Simulation summary

According to vdW-DF3-opt2, a (11-20)-oriented surface of InRh2Ba (space group R-3m, #166) (9.2 Å thick film) has a workfunction of 3.62 eV.

According to HSE12, a germanium-on-gallium substitution (Ge(Ga)) (site 2 of 8) in Ga8P5As3 (space group P3m1, #156) (1-in-24 replacement) has a theoretical widest band gap in the vicinity of the Fermi level of 1.135 eV and a theoretical gap between the highest occupied and lowest unoccupied levels of 0.000 eV.

According to MACE-MPA-0 (machine-learned potential), the (10-10) surface of HfAuAl (space group P-62m) (5.8 Å film) has an E_surf of 1.77 J/m^2.

According to r2SCAN+rVV10, Y4SiSb2 (space group I-42d, #122) has a mean density of states in a window of roughly ±0.4 eV centred on E_F of 0.764 states/eV per atom.

At the LDA level, an arsenic-on-tellurium substitution (As(Te)) (site 3 of 3) in SnAg2Te3 (space group Cc, #9) (1-in-18 replacement) shows an energy of substitution of 0.59 eV.

According to TM, a potassium-on-strontium substitution (K(Sr)) in PtYCa2Sr (space group P2/m, #10) (1-in-6 replacement) (remark: doubtful: it includes the strain energy of another functional's geometry) has an energy of substitution of 0.49 eV.

At the r2SCAN level, a phosphorus-on-oxygen substitution (P(O)) (site 2 of 5) in MoLi4O5 (space group P-1, #2) (1-in-20 replacement) shows a unit-cell edge length a of 5.086 Å, a unit-cell parameter b of 5.168 Å, a unit-cell parameter c of 8.052 Å, an avg. dopant–NN distance (6 neighbors) of 2.427 Å and a change in cell volume per atom of 7.086 %.

According to r2SCAN, a cobalt-on-platinum substitution (Co(Pt)) in fluorite-type Sn2Pt (space group Fm-3m, #225) (1-in-8 replacement) has a unit-cell edge length a of 6.433 Å, an avg. dopant–NN distance (8 neighbors) of 2.701 Å and a change in cell volume per atom of -2.189 %.

According to GFN1-xTB (tight binding), a silicon-on-boron substitution (Si(B)) (site 3 of 5) in GaB5P6 (space group P1, #1) (1-in-10 replacement) has a theoretical gap between the highest occupied and lowest unoccupied levels of 0.000 eV.

According to r2SCAN+rVV10, a neutral silicon vacancy defect (Vac(Si)) (site 4 of 5) in SnSi11 (space group C222, #21) (in the tin-rich limit, using a cell of 24 atoms) (remark: doubtful: it includes the strain energy of another functional's geometry) has a formation energy of 3.62 eV.

At the HSE06+D3 level, a sheet of ZrTiI4 (space group Cm) (2 layers) shows a conduction band minimum below the vacuum level of 3.86 eV.

According to r2SCAN, a (100)-oriented surface of PtBaSi3 (space group I4mm, #107) (6.6 Å thick film) has an average nearest-neighbor distance ⟨d_NN⟩ of 2.623 Å, a film thickness t from the outermost nuclear positions of 4.783 Å and a separation of the closest pair of atoms of 2.370 Å.

At the OFR2 level, neutral nitrogen at an interstitial site (N(i)) in NiPdGe (space group P4/nmm, #129) (24 atoms per supercell) shows a mean density of states in a window of roughly ±0.4 eV centred on E_F of 0.427 states/eV per atom.

According to PBEsol, NbK2RbO4 (space group I-42m, #121) has a formation enthalpy of -2.20 eV/atom.

According to PBEsol, a (100)-oriented surface of Ni4Ta3 (space group I4/mmm, #139) (6.3 Å thick film) has a workfunction of 4.24 eV.

According to SOGGA, a palladium-on-silver substitution (Pd(Ag)) (4-fold site) in Bi4InAg3Sr2 (space group C222, #21) (1-in-9 replacement) (remark: doubtful: it includes the strain energy of another functional's geometry) has an energy of substitution of -0.41 eV.